{"compound": "Co5Mo6Si7", "space_group": "#63", "method": "r²SCAN", "enthalpy of formation [eV per atom]": -0.40}
{"compound": "Cs8IIn11", "space_group": "#167", "method": "r²SCAN+rVV10", "volumetric mass density [g cm⁻³]": 4.65, "energy relative to the most stable decomposition products [meV atom⁻¹]": 12, "E_coh per atom [eV per atom]": 2.29}
{"compound": "CaPtH6", "space_group": "P63mc", "method": "r²SCAN", "G [GPa]": 14, "Young's modulus (Y) [GPa]": 37}
{"compound": "layered hexagonal MgMoN2", "method": "AFQMC on cohesion (against r²SCAN)", "AFQMC correction to E_coh [eV per atom]": 0.23}
{"compound": "NaCaBiO4", "space_group": "P4122", "method": "HSE06", "net magnetic moment μ [μ_B/atom]": 0.00}
{"compound": "RbBaHgSb", "space_group": "P4/nmm", "system": "donors: 5, acceptors: 5, bias: 0.3", "method": "HSE06 with spin-orbit coupling, on the junction's k-mesh", "theoretical SOC-included band gap of the junction's host crystal [eV]": 1.09}
{"compound": "Fe5O8Zr", "space_group": "#160", "method": "HSE06", "atomic volume [Å³/atom]": 11.3}
{"compound": "FeSe", "space_group": "P42/mnm", "method": "HSE06", "theoretical band gap [eV]": 1.31}
{"compound": "GeHfPt", "space_group": "#62", "method": "r²SCAN", "atomic volume [Å³/atom]": 16.8}
{"compound": "CrPdSe3", "space_group": "#147", "method": "r²SCAN+rVV10", "atomic volume [Å³/atom]": 20.1}
{"compound": "Ca2S4Sn", "space_group": "#10", "method": "r²SCAN+rVV10", "volumetric mass density [g cm⁻³]": 3.39, "energy relative to the most stable decomposition products [meV atom⁻¹]": 229, "E_coh per atom [eV per atom]": 4.30, "experiment": "Ca2S4Sn (orthorhombic, Pnma): density = 2.9256 g/cm³ (calculated from X-ray cell)"}
{"compound": "KMnC4Sb", "space_group": "Immm", "method": "r²SCAN", "volumetric mass density [g cm⁻³]": 3.42, "energy relative to the most stable decomposition products [meV atom⁻¹]": 14, "E_coh per atom [eV per atom]": 5.52, "density of states at the Fermi level [per eV per atom]": 0.11}
{"compound": "O6RuY2Zn", "space_group": "#14", "method": "r²SCAN", "atomic volume [Å³/atom]": 11.6}
{"compound": "NV3Zn2", "space_group": "#213", "method": "r²SCAN", "net magnetic moment μ [μ_B/atom]": 0.00}
{"compound": "NNiTi5", "space_group": "#227", "method": "r²SCAN", "atomic volume [Å³/atom]": 13.8}
{"compound": "Sc4Te5", "space_group": "#194", "system": "no spin", "method": "r²SCAN+rVV10", "enthalpy of formation [eV per atom]": -1.39}